Computed values

Calculations on the (100) surface of Cd3Zn2S5 (Imm2) (4.0 Å film) with DFT-PBEsol yield a surface energy per unit area of 0.37 J m-2.
Calculations on the (100) FeCoPt₂ surface (I4/mmm) (3.8 Å film) with PBEsol+SOC yield a surface energy per unit area of 2.47 J m-2.
With DFT-PBEsol, we obtain for the (110) La₆Co₂N surface (C2/m) (14.9 Å film) a surface energy per unit area of 0.72 J m-2.
With DFT (r2SCAN), we obtain for the (11-20) surface of SrCaNF (R3m) (5.4 Å film) a surface energy per unit area of 1.20 J m-2.
With DFT (r2SCAN), we obtain for the (010) Ta₁₁Nb surface (Cmmm) (20.9 Å film) a surface energy per unit area of 2.59 J m-2.
With rVV10, we obtain for the (010) surface of MgSn5Te6 (C2/m) (13.2 Å film) (remark: doubtful: it includes the strain energy of another functional's geometry) a surface energy per unit area of 0.42 J m-2.
With DFT (r2SCAN), we obtain for the (001) rock-salt PuSb surface (9.2 Å film) a surface energy per unit area of 0.51 J m-2.
With WC, we obtain for the (110) AgCu₉ surface (Pmmm) (8.3 Å film) (remark: doubtful: it includes the strain energy of another functional's geometry) a surface energy per unit area of 1.80 J m-2.
With TM, we obtain for the (100) Hf₂Zr₂Nb₃N₇ surface (C2/m) (9.9 Å film) (remark: doubtful: it includes the strain energy of another functional's geometry) a surface energy per unit area of 2.35 J m-2.
With DFT (LDA), we obtain for the (010) surface of Cu2SiS3 (Fdd2) (16.5 Å film) (remark: doubtful: it includes the strain energy of another functional's geometry) a surface energy per unit area of 0.64 J m-2.
Calculations on the (001) surface of TiCu4 (Pnma) (6.4 Å film) with vdW-DF-cx (remark: doubtful: it includes the strain energy of another functional's geometry) yield a surface energy per unit area of 2.54 J m-2.
Calculations on the (100) Rb₂NiCl₅ surface (I4mm) (7.0 Å film) with vdW-DF2 (remark: doubtful: it includes the strain energy of another functional's geometry) yield a surface energy per unit area of 0.21 J m-2.
With optPBE-vdW, we obtain for the (010) In₂Ga₂STe₅ surface (Cm) (6.2 Å film) (remark: doubtful: it includes the strain energy of another functional's geometry) a surface energy per unit area of 0.39 J m-2.
With r2SCAN+SOC, we obtain for the (001) Zr₂MoGe₆ surface (C222) (6.9 Å film) (remark: doubtful: it includes the strain energy of another functional's geometry) a surface energy per unit area of 1.51 J m-2.
With PET-OMat-S (machine-learned potential), we obtain for the (11-20) surface of Sb4Te3 (R-3m) (10.8 Å film) a surface energy per unit area of 0.34 J m-2.
With r2SCAN+SOC, we obtain for the (100) TaW₄ surface (I4/m) (17.8 Å film) (remark: doubtful: it includes the strain energy of another functional's geometry) a surface energy per unit area of 3.89 J m-2.
With DFT (LDA), we obtain for the (001) rock-salt CrN surface (18.2 Å film) (remark: not the ground state; doubtful: it includes the strain energy of another functional's geometry) a surface energy per unit area of 1.68 J m-2.
Calculations on the (100) UAsS surface (P4/nmm) (3.8 Å film) with PBEsol+SOC yield a surface energy per unit area of 1.12 J m-2.
With DFT-PBEsol, we obtain for the (0001) AgCu₈ surface (R3̄) (6.3 Å film) a surface energy per unit area of 1.68 J m-2.
Calculations on the (001) HgS surface (Pmmn) (12.4 Å film) with PET-OMat-S (machine-learned potential) (remark: doubtful: the cell's symmetry or starting geometry may have kept it from a lower structure) yield a surface energy per unit area of 0.30 J m-2.
With HSE12, we obtain for the (110) TaRu₃Ge₂ surface (P4/mmm) (8.5 Å film) (remark: doubtful: it includes the strain energy of another functional's geometry) a surface energy per unit area of 1.67 J m-2.
Calculations on the (100) Mg₂HgZnSe₄ surface (I4̄2m) (8.9 Å film) with PET-OMat-S+D3(BJ) (machine-learned potential) yield a surface energy per unit area of 0.88 J m-2.
Calculations on the (110) In₂GaTe₃ surface (I4/mmm) (9.1 Å film) with DFT (r2SCAN) yield a surface energy per unit area of 0.21 J m-2.
With DFT (r2SCAN), we obtain for the (110) HoPdBi surface (F4̄3m) (4.7 Å film) a surface energy per unit area of 0.79 J m-2.